kappa-phase Hf9Mo4Si was studied in r²SCAN, where its stiffness matrix element C11 equals 207 GPa, its stiffness matrix element C12 equals 97.0 GPa, its stiffness matrix element C13 equals 113 GPa, its stiffness matrix element C33 equals 252 GPa and its stiffness matrix element C44 equals 74.2 GPa.
DyKO12P4 (#15) was studied in r²SCAN, where its stiffness matrix element C44 equals 34.4 GPa, its stiffness matrix element C55 equals 33.0 GPa, its stiffness matrix element C66 equals 28.0 GPa, its stiffness matrix element C15 equals -2.2 GPa, its stiffness matrix element C25 equals 4.6 GPa and its stiffness matrix element C35 equals -1.7 GPa.
CuLa2O6Ti (#14) was studied in r²SCAN (remark: elastically unstable), where its stiffness matrix element C44 equals 90.3 GPa, its stiffness matrix element C55 equals 85.1 GPa, its stiffness matrix element C66 equals -59.2 GPa, its stiffness matrix element C15 equals -11.2 GPa, its stiffness matrix element C25 equals 9.3 GPa and its stiffness matrix element C35 equals -9.1 GPa.
La3Ru2Sn3 (#12) was studied in r²SCAN, where its stiffness matrix element C11 equals 97.6 GPa, its stiffness matrix element C12 equals 54.0 GPa, its stiffness matrix element C13 equals 32.3 GPa, its stiffness matrix element C22 equals 147 GPa, its stiffness matrix element C23 equals 36.9 GPa and its stiffness matrix element C33 equals 145 GPa.
Zr4CTe5 (C2/m) was studied in r2SCAN+rVV10, where its stiffness matrix element C46 equals 0.1 GPa.
Within r2SCAN+U+rVV10, CdCl2-type cobalt dichloride is found to have a stiffness matrix element C11 of 84.7 GPa, a stiffness matrix element C12 of 28.1 GPa, a stiffness matrix element C13 of 10.1 GPa, a stiffness matrix element C33 of 28.9 GPa, a stiffness matrix element C44 of 6.7 GPa and a stiffness matrix element C14 of -1.9 GPa.
BaSn2F10 (C2/c) was studied in r²SCAN, where its stiffness matrix element C46 equals -1.0 GPa.
Within r2SCAN+rVV10, LaSb2Sn (#20) (remark: elastically unstable) is found to have a stiffness matrix element C11 of 85.7 GPa, a stiffness matrix element C12 of 43.5 GPa, a stiffness matrix element C13 of 44.1 GPa, a stiffness matrix element C22 of 68.4 GPa, a stiffness matrix element C23 of 46.2 GPa and a stiffness matrix element C33 of 75.8 GPa.
Within r²SCAN, AlNb6Rh (#200) is found to have a stiffness matrix element C11 of 346 GPa, a stiffness matrix element C12 of 112 GPa and a stiffness matrix element C44 of 70.9 GPa.
Ca3NiPd (#11) was studied in r²SCAN, where its stiffness matrix element C44 equals 25.3 GPa, its stiffness matrix element C55 equals 16.2 GPa, its stiffness matrix element C66 equals 23.7 GPa, its stiffness matrix element C15 equals -2.7 GPa, its stiffness matrix element C25 equals 6.0 GPa and its stiffness matrix element C35 equals -8.4 GPa.
Within r²SCAN, Nb5P4Pd4 (#87) is found to have a stiffness matrix element C11 of 296 GPa, a stiffness matrix element C12 of 125 GPa, a stiffness matrix element C13 of 167 GPa, a stiffness matrix element C33 of 321 GPa, a stiffness matrix element C44 of 94.4 GPa and a stiffness matrix element C66 of 56.8 GPa.
Within r²SCAN, α-copper(II) orthovanadate (#2) is found to have a stiffness matrix element C45 of -5.3 GPa, a stiffness matrix element C46 of 5.6 GPa and a stiffness matrix element C56 of -11.0 GPa.
Within r²SCAN, SrSiO3 (strontium metasilicate) (#19) is found to have a stiffness matrix element C11 of 124 GPa, a stiffness matrix element C12 of 44.1 GPa, a stiffness matrix element C13 of 31.1 GPa, a stiffness matrix element C22 of 121 GPa, a stiffness matrix element C23 of 36.8 GPa and a stiffness matrix element C33 of 111 GPa.
C15H8Br2N2 (#2) was studied in r2SCAN+rVV10, where its stiffness matrix element C24 equals 0.4 GPa, its stiffness matrix element C25 equals -1.2 GPa, its stiffness matrix element C26 equals -0.9 GPa, its stiffness matrix element C34 equals 0.8 GPa, its stiffness matrix element C35 equals -5.2 GPa and its stiffness matrix element C36 equals -1.7 GPa.
Within r²SCAN, Au3Ba2Ge4In (#115) is found to have a stiffness matrix element C11 of 102 GPa, a stiffness matrix element C12 of 49.8 GPa, a stiffness matrix element C13 of 54.5 GPa, a stiffness matrix element C33 of 109 GPa, a stiffness matrix element C44 of 31.0 GPa and a stiffness matrix element C66 of 27.6 GPa.
Ca3IrO6Sr (#5) was studied in r²SCAN, where its stiffness matrix element C44 equals 29.2 GPa, its stiffness matrix element C55 equals 69.3 GPa, its stiffness matrix element C66 equals 60.8 GPa, its stiffness matrix element C15 equals 22.0 GPa, its stiffness matrix element C25 equals -8.8 GPa and its stiffness matrix element C35 equals 21.6 GPa.